First-principles data

| formula | case | theory | IAO charge on Mn [e] | mean intrinsic atomic orbital charge per catecholate ligand [e] | IAO-derived charge of the aquo ligand [e] | IAO partial charge of the most positively charged hydrogen atom [e] | Nα − Nβ on Mn |
|---|---|---|---|---|---|---|---|
| [Mn(C6H4O2)2(H2O)]²⁻(aq) | distorted trigonal bipyramidal, sextet, ligand bound by 4 phenolic O; ligand, in any protonation state: catecholate | ωB97M-V/SMD//B3LYP-D4 with no outer waters | 1.39 | -1.68 | -0.03 | 0.414 | 4.76 |